DFT results

| Compound | Symmetry | Functional | Average Ta-site bond length (7 nearest neighbors) [Å] |
|---|---|---|---|
| HfZrTa₂Si₄ | Pm, #6 | DFT (LDA) | 2.636 |